First-principles data

We ran r2SCAN on the (010) surface of orthorhombic TaNb [No. 65] (thickness t = 18.5 Å) and found that its calculated band gap is 0.00 eV.
We ran r2SCAN on Mo6C5 [C2/m] and found that its density of states within about 0.4 eV of the Fermi level is 0.579 states/eV per atom.